α-cristobalite SiO2(101) (4.9 single silanols per nm²) with adsorbed MoOCl4, coverage 0.61 per nm², intact | RPBE-D3//r2SCAN+rVV10 (remark: the same calculation in r2SCAN+rVV10 missed its lab check) | ΔE_ads (negative means binding) -0.72 eV